Relaxed structures from a DFT study of O on Ge's site in GeSi3 (P-4m2)

They can include metastable forms and reference structures, such as a clean host or a free molecule. Learned potentials proposed many of the starting structures, and made any amorphous part.

A periodic cell (Ge11OSi36), relaxed in r2SCAN with forces of up to 0.28 eV/Å left:
48
Lattice="-3.8855 -7.7711 -5.4926 3.8855 -7.7711 5.4926 -7.7711 3.8855 5.4926" pbc="T T T"
Si -1.999 -9.683 -2.814
Si -5.792 -5.86 -2.81
Si -1.995 -5.871 -2.814
Si -1.945 -11.633 -1.423
Si -5.842 -7.769 -1.424
Si -1.947 -7.782 -1.414
Si -5.865 -3.914 -1.44
Si -1.974 -3.913 -1.44
Ge -3.877 -11.652 0.009
Ge -3.903 -7.788 0.004
Ge -7.858 -3.899 -0.019
Ge -3.915 -3.885 -0.007
Ge -0.02 -3.82 -0.013
Si -0.018 -13.802 1.236
Si -0.017 -1.746 1.231
Si -3.91 -9.729 1.437
Si 0.037 -9.727 1.44
Si -7.78 -5.826 1.401
Si -3.881 -5.834 1.392
Si 0.036 -5.817 1.437
Si -7.774 -1.958 1.395
Si -3.886 -1.941 1.398
Si -1.935 -9.721 2.749
Si -5.826 -5.83 2.74
Si -1.931 -5.821 2.744
Si -5.832 -1.945 2.742
Si -1.907 -1.908 2.683
Si -5.869 -9.749 2.805
Si -5.808 -7.772 4.082
Si -1.876 -7.771 4.082
Si -5.815 -3.888 4.084
Si -1.91 -3.857 4.052
Si -5.847 0 4.077
Si -6.065 -11.659 4.229
Si 2.165 -7.765 4.245
Ge -7.761 -7.836 5.492
Ge -3.846 -7.781 5.486
Ge 0.09 -7.748 5.521
Ge -7.758 -3.886 5.5
Ge -3.859 -3.873 5.482
Ge -3.901 0.005 5.488
Si -3.878 -5.832 6.881
Si -0.028 -5.8 6.937
Si -3.88 -1.934 6.893
Si -5.772 -5.8 8.294
Si -1.994 -5.787 8.296
Si -5.775 -1.969 8.302
O -3.885 -3.892 10.968
